First-principles data

1. the reaction MoO2Cl2* → MoOCl2* + O* on Si-terminated Mo3Si(110) precovered with 7.4 CH3 per nm², 1.35 nm² cell: rev-vdW-DF2 (remark: this method missed its lab check on clean surfaces' barriers; the layer has a lower arrangement that the search missed; the barrier may be far too high, as the path may not begin at the reactant's lowest pose; the layer rearranges into a higher form than its reference, and a lower one may exist; the barrier may be far too high, as the top wasn't joined to the reactant; no saddle, as the path falls straight to the products) E_max of the proposed path vs. gas-phase reactant -0.52 eV